We ran MS0 on a (001)-oriented Ba₂VO₄ surface [#139] (19.9 Å thick) and found that its electron affinity is 0.64 eV.

When Ti₆Bi₂N [#164] is calculated with r2SCAN+rVV10+SOC, the volume is 16.5 Å³/atom.

We ran hybrid DFT (HSE06) on a (110)-oriented SrCd₂ surface [#74] (4.3 Å thick) (remark: doubtful) and found that its density of states within about 0.2 eV of the Fermi level is 0.421 states/eV per atom.

When a (100)-oriented V₃Mo₄ surface [#139] (6.1 Å thick) is calculated with r2SCAN+SOC, the density of states within about 0.2 eV of the Fermi level is 1.097 states/eV per atom.

We ran hybrid DFT (HSE06) on SrTcO₃ [#12] and found that its calculated widest gap near the Fermi level is 1.632 eV and its calculated gap between filled and empty levels is 1.632 eV.

We ran r2SCAN+SOC on Cd substituting for In in Zr5In [P-62m] (1 in 6) and found that its density of states within about 0.4 eV of the Fermi level is 0.905 states/eV per atom.

We ran DFT (r2SCAN) on a neutral vacant C site (site 2 of 6) in Hf₂Ta₃VC₆ [#156] (48-atom supercell) and found that its mean outward shift of the defect site's first shell of neighbours is 0.057 Å and its largest shift of a host atom is 0.072 Å.

When a 2D sheet of ordered Hf₀.₂₅Zr₀.₇₅Se₂ [#166] (2 ML) is calculated with r2SCAN+D3(BJ), the cleavage energy is 0.33 J/m2.

When neutral Nb on the Fe site in YNb₂Fe₂ [#139] (25-atom host supercell, chemical potentials taken from the elemental phases) is calculated with hybrid DFT (HSE06) (remark: doubtful: it includes the strain energy of another functional's geometry), the formation energy is 0.29 eV.

We ran HISS on neutral Tl on the I site in a sheet of AcTlI (24-atom supercell) and found that its ionization potential is 4.05 eV.

We ran DFT (PBEsol) on the neutral Co self-interstitial in Na₅Co₂S₄Br [#107] (36-atom supercell) (remark: doubtful) and found that its net spin moment of the cell is 1 μB and its largest spin moment on one atom is 1.791 μB.

We ran r2SCAN+SOC on a (110)-oriented Gd₂AgZn surface [#123] (5.1 Å thick) (remark: doubtful: it includes the strain energy of another functional's geometry) and found that its surface energy is 1.01 J/m2.

We ran WC on a (010)-oriented La₂AgF₈ surface [#12] (16.9 Å thick) and found that its density of states within about 0.2 eV of the Fermi level is 0.432 states/eV per atom.

When a (110)-oriented Pb₂HgF₆ surface [#71] (10.0 Å thick) is calculated with HISS+SOC (remark: doubtful: it includes the strain energy of another functional's geometry), the surface energy is 0.15 J/m2.

When a Zn-for-Cd substitution (site 4 of 4) in Cd₄Hg₂Se₅Te [#156] (1 in every 16 substituted) is calculated with DFT (r2SCAN), the lattice constant a is 4.384 Å, the lattice constant c is 21.51 Å, the mean distance from the doped site to its 4 nearest neighbours is 2.510 Å and the change in volume per atom is -0.962 %.

We ran hybrid DFT (HSE06) on a neutral vacant Te site (site 2 of 2) in Cd₂Zn₅S₅Te₂ [#160] (42-atom supercell) and found that its calculated widest gap near the Fermi level is 1.016 eV and its calculated gap between filled and empty levels is 1.016 eV.

We ran DFT (r2SCAN) on an As-for-Se substitution (next to 4 La and 1 Se) in LaSe₂ (lanthanum diselenide) [#12] (1 in every 16 substituted) (remark: doubtful: the cells may differ in a second way, such as a distortion that only some of them made, so their differences needn't come from the stated change) and found that its mean distance from the doped site to its 5 nearest neighbours is 3.033 Å.

We ran hybrid DFT (HSE06) on a (010)-oriented ordered W₀.₅Mo₀.₅GeSi surface [#38] (4.6 Å thick) and found that its work function is 4.48 eV.

We ran DFT (r2SCAN) on Mg2Cu3Ge [R-3m] and found that its lattice constant a is 5.014 Å and its lattice constant c is 12.01 Å.

We ran DFT (PBEsol) on Y₄Zn₃Al [#166] and found that its calculated band gap is 0.00 eV.

When Sr₂TeBr₂ [#166] is calculated with rVV10, the formation energy is -2.14 eV/atom.

We ran DFT (PBEsol) on HgSbTeI [Cm] and found that its bulk modulus is 20 GPa.

We ran r2SCAN-L on a Ru-for-Ti substitution in gamma titanium monoaluminide (with 6.25% ruthenium) and found that its density of states within about 0.4 eV of the Fermi level is 0.842 states/eV per atom.

When the (010) surface of Ti3TaW4 [Cmm2] (9.0 Å film) is calculated with r2SCAN+D3(BJ) (remark: doubtful: it includes the strain energy of another functional's geometry), the surface energy is 3.19 J/m2.

When the (11-20) surface of Pd2CuIn [P3m1] (7.3 Å film) is calculated with DFT (PBEsol), the density of states within about 0.2 eV of the Fermi level is 0.587 states/eV per atom.

We ran DFT (PBEsol) on Cu3Sb [R-3m] and found that its volume is 14.2 Å³/atom.

When a (110)-oriented Y₅IrZn₄ surface [#123] (7.4 Å thick) is calculated with r2SCAN+SOC (remark: doubtful: it includes the strain energy of another functional's geometry), the surface energy is 1.19 J/m2.

When a neutral vacant Te site (site 1 of 3) in Ti₂MnTe₆ [#164] (36-atom host supercell, chemical potentials taken from the elemental phases) is calculated with DFT (r2SCAN) (remark: doubtful: it includes the strain energy of another functional's geometry), the formation energy is 0.71 eV.

When Ta₄AuSiC₂ [#187] is calculated with MACE-MPA-0 (machine-learned potential), the elastic constant C44 is 93.09 GPa, the Poisson's ratio (Hill average) is 0.313, the longitudinal speed of sound in a polycrystal is 4.787 km/s, the transverse speed of sound in a polycrystal is 2.498 km/s and the elastic Debye temperature is 343.1 K.

We ran SCAN+rVV10 on a 2D sheet of ordered MoS₀.₅Se₀.₅Te [#8] (4 ML) (remark: doubtful) and found that its ionization potential is 5.26 eV.

We ran DFT (PBEsol) on a Zn-for-Ga substitution (4-fold site) in Y₂PdGa₂ [#12] (with 8.33% zinc) and found that its density of states within about 0.4 eV of the Fermi level is 0.751 states/eV per atom.

When neutral Fe on the Pb site in Sr₂FePbO₆ [#14] (40-atom supercell) is calculated with DFT (r2SCAN) (remark: not the ground state), the density of states within about 0.4 eV of the Fermi level is 0.082 states/eV per atom, the net spin moment of the cell is 20 μB and the largest spin moment on one atom is 3.528 μB.